Computed values

HSE06 on r2SCAN geometries gives a Ga atom (neighbours O at 1.90, 1.90, 1.94, 1.95 and 1.95 Å; nearest metal Ga at 2.89 Å; 4.53 Å from the defect) at an O vacancy (charge +1; the missing O was bonded to 1 In, 2 Ga and 1 Zn; nearest metals Ga at 1.7 Å, Zn at 2.0 Å, Ga at 2.3 Å, In at 2.4 Å and Ga at 3.5 Å) in a-In–Ga–Zn–O with cation ratio In:Ga:Zn = 1:4:1 (remark: not checked against measurements; a learned potential made the glass; this method's Ga and In couplings were 30 to 70% too small in two measured radicals; the isotropic part lacks core polarization; this form is never the stable one in HSE06) an isotropic hyperfine parameter for ⁶⁹Ga of 51.5 MHz, a principal value of A(⁶⁹Ga) with the smallest magnitude of 49.1 MHz, a principal value of A(⁶⁹Ga) with the second-largest magnitude of 49.3 MHz and a principal value of A(⁶⁹Ga) with the largest magnitude of 56.2 MHz. transition-state theory on RPBE//r2SCAN+rVV10 predicts that the reaction N-H* + N-SiH2I* → (N)2SiH2* + HI (later ligand exchange; following N-H* + SiH2I2 → N-SiH2I* + HI; the grafted Si is bonded to one NH of the surface) on β-Si₃N₄ (0001) surface with NH₂ and NH densities of 6.0 and 6.0 nm⁻², respectively (lateral cell area of 1.50 nm²) (remark: r2SCAN+rVV10 missed its lab check on barriers; the products lie above the transition state) has a base-10 logarithm of the barrier-crossing rate constant in s⁻¹ at 100 °C of -4.3, a base-10 logarithm of the barrier-crossing rate constant in s⁻¹ at 200 °C of -0.9, a base-10 logarithm of the barrier-crossing rate constant in s⁻¹ at 300 °C of 1.2 and a base-10 logarithm of the barrier-crossing rate constant in s⁻¹ at 400 °C of 2.7. PBEsol predicts that Cu on the Si sublattice at the Σ5 (310)[001] symmetric tilt GB of CoSi₂ with the fluorite structure (Γ = 1/0.89 atoms/nm²) (remark: not checked against measurements) has a segregation energy at the most stable site, relative to a substitutional site in bulk CoSi₂ (negative = favorable segregation) of -1.15 eV. DD-PBE0 on HSE06 geometries gives interstitial N in monoclinic HfO2 (P21/c) (charge 0, spin 1/2, about C1 symmetry, nucleus: O with 3 Hf at 2.04 to 2.11 Å, 3.18 Å from the atom with the most spin) an a_iso(¹⁷O) of -2.15 MHz, an A_dip(¹⁷O) (A∥ = A_iso + 2A_dip) of -0.97 MHz and a local spin population from Voronoi analysis of 0.004 electrons. PBEsol predicts that Nb7B6C3 (Cmmm) (r2SCAN structure, axes a < c < b) has a product of bulk resistivity and electron mean free path for current along a, with constant mean free path of 18.0 ×10⁻¹⁶ Ω m², a (ρ₀λ)_b, constant mean free path of 46.9 ×10⁻¹⁶ Ω m², a ρλ along the c axis at constant λ of 19.2 ×10⁻¹⁶ Ω m² and a product of bulk resistivity and electron mean free path ρ0λ (constant λ, conductivity averaged over directions) of 23.3 ×10⁻¹⁶ Ω m². PBEsol on r2SCAN+rVV10 geometries predicts that rutile-phase TiO₂ containing 1 N and 1 F in place of O atoms per 8 formula units (lowest-energy configuration found, relaxed to zero stress, space group Cm, parent rutile axes with a ≤ b) (remark: not checked against measurements) has a mean Z*aa(Ti) of 5.93 e, a site-averaged b-axis Born effective charge of titanium of 5.93 e, a mean Born effective charge Z*cc of Ti of 7.03 e, a mean Z*aa(O) of -3.01 e, a site-averaged b-axis Born effective charge of oxygen of -3.01 e and a mean Born effective charge Z*cc of O of -3.59 e. PBEsol gives rutile TiO₂ with 2 Ga_Ti and 1 V_O per 8-f.u. cell (most stable configuration considered, (001) epilayer with 0% biaxial strain, P1 symmetry, undistorted rutile axes ordered so that a ≤ b, one domain, fixed cell, 0 K) (remark: the same calculation in r2SCAN+rVV10 missed its lab check; functionals disagree on whether it's polar; the cell is polar, so this may be a frozen ferroelectric's response; undoped rutile TiO2 comes out much too soft) a smallest principal component of the static permittivity tensor of 56.2, an intermediate principal component of the diagonalized static dielectric tensor of 93.5 and a largest eigenvalue of the static dielectric tensor of 135. B3LYP-D4/C-PCM predicts that the third intermediate in the aqueous cleavage of the Si-O bond of SiF3-OSi(OSiH3)3 (a cluster model of SiO2) by HF (3 further explicit waters, etchant at 1 mol/L, associative path; at this point: adduct) has a Si–O(leaving group) distance of 1.905 angstrom.